Computed values

* wurtzite ZnO with In on 8.33% of the cation sites and compensating vacancies on 4.17% of the cation sites, stress-free, one quasi-random Zn42In4O48 cell, uniform polarization reversal through the layered hexagonal structure: r2SCAN+rVV10 mean anion displacement between the two polarization states, relative to the cations 1.153 angstrom, path-averaged effective charge of an anion -1.99 e
* gaseous NbF5(py), name: pentafluoro(pyridine)niobium: ωB97M-V without VV10//ωB97X-D3(BJ) dipole moment 6.91 D
* SiCl₄ on Ni-terminated δ-Ni₂Si(100) (b < a < c setting) with 15.3 Si nm⁻² preadsorbed, 1.05 nm² cell: rev-vdW-DF2 (remark: this method missed its lab check on clean surfaces) binding energy to the surface (negative if bound) -0.47 eV
* amorphous Ga-Zn oxide (Ga:Zn = 1:5), O atom (neighbours Ga at 1.95 Å (which has 3 O), Zn at 1.96 Å (4 O), Ga at 1.96 Å (5 O), Zn at 2.07 Å (4 O); 3.03 Å from the defect) at an O vacancy with one H 2.8 Å away (charge -1; as H on metal; the missing O was bonded to 1 Ga and 2 Zn; the metals nearest to the vacant site are Zn at 1.5 Å, Ga at 1.6 Å, Zn at 1.9 Å, Zn at 3.2 Å and Zn at 3.5 Å): LAK ΔSCF on r2SCAN geometries (remark: not checked against measurements; a learned potential made the glass; metals trap two of the electrons, and in HSE06 such forms are almost never as stable as charge +1; without the cell's charged background, about 0.2 eV higher per unit of positive charge) O 1s core-level binding energy shift relative to the O average in the defect-free film 0.40 eV
* InGaZnO₄ (amorphous, low density, 4.75 g/cm³), Ga atom (neighbours O at 1.85, 1.86, 1.86 and 1.86 Å; nearest metal In at 2.97 Å; 3.5 Å from the defect) at an O vacancy holding one H (charge 0; as H on metal; the missing O was bonded to 1 In, 1 Ga and 1 Zn; nearest metals In at 2.1 Å, Zn at 2.1 Å, Ga at 3.0 Å, Ga at 3.5 Å and Zn at 3.7 Å): LAK on r2SCAN geometries (remark: not checked against measurements; a learned potential made the glass; the isotropic part lacks core polarization; this form is never the stable one in HSE06) a_iso for ⁶⁹Ga 51.9 MHz, smallest-magnitude principal value of the ⁶⁹Ga hyperfine tensor 50.4 MHz, intermediate-magnitude principal value of the ⁶⁹Ga hyperfine tensor 51.6 MHz, ⁶⁹Ga HFC tensor principal value of greatest magnitude 53.5 MHz
* gas-phase reactant complex (RC) in which CH₃CH(CH₃)OH meets Ni(acac)2 ahead of protolytic exchange to Ni(CH₃CH(CH₃)O)(acac) + Hacac, triplet; Hacac: acetylacetone (enol), acac: acetylacetonate: r2SCAN-D4//ωB97X-D3(BJ) (ωB97X-V for some structures) (remark: not checked against measurements; a ground state's spin is unsure) ΔH_298 with respect to the isolated reactants -64.6 kJ/mol
* OH-covered monoclinic HfO₂(1̄11) (2.3 terminal OH nm⁻², 2.3 bridging OH nm⁻²), band of the symmetric Mo-O stretch of O bonded to Hf and Mo (one mode per cell) at the reacting site before the step O-MoO2Cl* + H2O → O-MoO2(OH)* + HCl (earlier: MoO2Cl2 binds at O-H and loses Cl as HCl), 1.3 nm² cell: r2SCAN+rVV10 average bond length for the stretching mode 1.761 angstrom, longitudinal Cartesian force constant between the bonded atoms 33.4 eV/Å²
* α-cristobalite SiO2(101) with 4.9 single silanols per nm², etch step (*CH2)Si(CH3)3 + H2O(g) → *CH3 + Si(CH3)3(OH)(g) (H2O breaking the last Si-C back bond), 1.63 nm² cell: HSE06-D3(BJ)//r2SCAN+rVV10 with a CCSD(T) cluster correction (remark: r2SCAN+rVV10 missed its lab check on barriers) activation energy from the adsorbed state 2.33 eV, saddle-point energy relative to the separated-reactant asymptote 1.71 eV, E(TS) − E(adsorbed products) 3.05 eV